First-principles data

Within rev-vdW-DF2, adsorbed atomic F on Si-terminated TaSi$_{2}$(10$\bar{1}$2) is found to have a shortest bond from adsorbate F to surface Si of 1.63 Å. Within r2SCAN+rVV10, atomic F adsorbed on bare Si(111), with adatoms and rest atoms (2×2) (coverage 0.65 per nm²) (remark: the gap nearly closes, so it's sensitive to the cell and method) is found to have a shortest bond from adsorbate F to surface Si of 1.62 Å.